Computed values

1. Y2Ni5Zn5 [Pmmm, #47]: r²SCAN absorption of a small sphere in water (400 to 700 nm) 20 μm²/μm³, absorption of a small sphere in water (700 to 1350 nm) 4.6 μm²/μm³
2. Li2ZrTeO6 [R3, #146]: r2SCAN+SOC valence spin splitting 2 meV, conduction spin splitting 0.00 meV
3. Fr3ZnBr5 [I4/mcm, #140]: r2SCAN+rVV10 volume 39.5 Å³/atom
4. ErO(OH) [P21/m, #11]: r²SCAN formation energy -2.93 eV/atom